Calculated properties

Task: estimate the rev-vdW-DF2 result for CH₃N(C)CH₃ adsorbed on CoAl(110) exposing both Al and Co atoms.
Answer: net Bader charge of the adsorbate -0.51 e, work function change upon adsorption at one adsorbate per 0.91 nm² -1.06 eV and upper end of the adsorbate's harmonic vibrational spectrum 3040 1/cm

Task: estimate the harmonic transition-state theory on rev-vdW-DF2 result for *MoHO₂F → *MoO₂F + *H over Mo(110) (remark: this method missed its lab check on barriers).
Answer: decadic logarithm of the forward rate coefficient in s⁻¹ at 200 °C 11.7, decadic logarithm of the forward rate coefficient in s⁻¹ at 300 °C 12.0, decadic logarithm of the forward rate coefficient in s⁻¹ at 400 °C 12.2 and log10 k_b (s⁻¹ per site, unit coverages) at 300 °C 9.9

Task: estimate the LAK ΔSCF on r2SCAN geometries result for a Zn atom (with a share of the trapped electrons; neighbours O at 1.98, 2.17 and 2.20 Å; nearest metal In at 2.58 Å; 1.57 Å from the defect) at an O vacancy holding one H (charge -1; as H on metal; the missing O was bonded to 1 In, 1 Ga and 1 Zn; nearest metals Zn at 1.6 Å, In at 2.0 Å, Ga at 2.5 Å, Zn at 3.1 Å and Zn at 3.5 Å) in melt-quenched amorphous InGaZnO₄ (quench rate 270 K/ps) (remark: not checked against measurements; a learned potential made the glass; it may ionize in a larger cell; metals trap two of the electrons, and in HSE06 such forms are almost never as stable as charge +1; includes a lasting rearrangement of the glass; without the cell's charged background, about 0.2 eV higher per unit of positive charge).
Answer: Zn 2p binding energy relative to the average for zinc in the defect-free film -0.03 eV

Task: estimate the ωB97M-V//ωB97X-D3(BJ) result for the gas-phase dissociation HfH(iPr)3⁺ (rearranged) → HfH(iPr)2 + iPr⁺ (remark: not checked against measurements).
Answer: E_diss at 0 K 3.16 eV

Task: estimate the PBEsol + Kubo-Greenwood result for randomly placed Pd atoms on Si sites in PdSi (Pnma) (6.2 per 100 lattice sites, or 12% of the Si sites, atoms at rest, averaged over directions) (remark: not checked against measurements; a cell changed shape, which a film might not allow).
Answer: residual (zero-temperature) resistivity 95.7 μΩ-cm and ρ_res/c (c = defect concentration) 15 μΩ cm per % of sites

Task: estimate the r2SCAN+rVV10 result for the reaction SiH3CH3(g) → SiH3* + CH3* (dissociative adsorption) at the two atoms of one dimer (bare Si and bare Si) on Cl-terminated Si(001)-2×1 (except at the reaction site) (2.36 nm² cell).
Answer: out-of-plane dipole moment change per cell from the starting surface to the transition state (outward positive) 0.38 e Å, Hirshfeld charge at the TS geometry of the C atom taking part in the reaction -0.17 e and change in the cell's outward dipole (with the products adsorbed, from the surface before the step) 0.19 e Å

Q: What does DD-r2SCAN give for a Cr-on-Si substitution in β-Si₃N₄ (P6₃/m) (net spin 1 μB at charge +1 and 2 μB at charge 0) (remark: from an extrapolated curve; such barriers missed their lab check, and real ones can be far lower)?
A: The classical thermal barrier for hole capture from the 1D configuration-coordinate model, starting charge state 0 is 0.00 eV.

Q: What does optB88-vdW//rev-vdW-DF2 give for scission of surface-bound Ir(CH₂CHCH)(CO)₃ into surface-bound Ir(CO)₃ and CH₂CHCH on Ir(211) (remark: this method puts whole depositions too far uphill)?
A: The reaction energy relative to isolated adsorbed species, without coadsorbate interactions is -1.46 eV.

Q: What does dielectric-dependent r2SCAN hybrid on r2SCAN geometries give for the perfect 60° dislocation in SiC (F-43m) (Burgers vector 1/2⟨110⟩, line along ⟨110⟩, glide plane (111), core structure: Si core: glide set, with a 5/7 ring and its core atoms paired along the line; C core: glide set, with a 5/7 ring and a single period, dipole array with cores 15 Å apart) (remark: the same calculation in HSE06 missed its lab check)?
A: The E_HOMO − E_VBM(bulk) over both dislocation cores, with bulk E_g = 2.6 eV is 1.05 eV and the lowest unoccupied state above the bulk valence band maximum, over both dislocation cores, for a bulk band gap of 2.6 eV is 2.45 eV.

Q: What does harmonic transition-state theory on r2SCAN+rVV10//rev-vdW-DF2 give for the reaction Al(iPr-amd)I2* → Al(iPr-amd)I* + I* on Al-terminated θ-CuAl2(001) (iPr-amd: N,N'-diisopropylacetamidinate) (remark: the same calculation in rev-vdW-DF2 missed its lab check on barriers)?
A: The decadic logarithm of the forward rate coefficient in s⁻¹ at 200 °C is 11.1, the decadic logarithm of the forward rate coefficient in s⁻¹ at 300 °C is 11.4, the decadic logarithm of the forward rate coefficient in s⁻¹ at 400 °C is 11.6, the log10 k_b (s⁻¹ per site, unit coverages) at 300 °C is 9.2 and the log10 of the reactive sticking probability at 300 °C is 0.0.

Task: estimate the transition-state theory on r2SCAN+rVV10 result for H2 adsorbed on a full inhibitor layer of trimethoxy(propyl)silane (bound by Si(nPr)(OMe)3 → SiC6H15O3* + ½ H2; 1.9 per nm²) on clean Ru(0001) surface (1.57 nm² cell, gas at 10 Pa) (remark: this method missed its lab check on layers' densities and losses; the adsorbed molecule has a nearly broken bond; the reference surface relaxed to a lower form).
Answer: log10 of the equilibrium fractional coverage of the molecular (non-dissociated) precursor state at 250 °C, ignoring its reactions -6.7

Task: estimate the RPBE+D4 result for interstitial O at the coincidence interface of NiAl(110) with two sheets of graphene (one solute atom per 1.04 nm², matched at 9:20 surface cells, rotated by 30°, graphene strained by 0.8% and -1.2%) (remark: the same calculation in r2SCAN missed its lab check; an idealized interface, with no sites tried inside the graphene).
Answer: Rice-Wang cohesion enhancement per segregant atom on the graphene fracture face (negative values indicate embrittlement) 4.01 eV